DFT results

Task: estimate the LDA result for a (001) slab of Ni2CoSi6 [Immm] (thickness t = 22.6 Å).
Answer: work function φ 4.93 eV